DFT results

Cu₅AuGa₂ (space group I4/mmm) by r2SCAN → calculated density 10.39 g/cc, average nearest-neighbor distance 2.633 Å, cell parameter a 5.336 Å, c-axis length 7.346 Å, mean separation ⟨d⟩ between copper and its 12 closest neighbors 2.645 Å, mean separation ⟨d⟩ between gold and its 12 closest neighbors 2.645 Å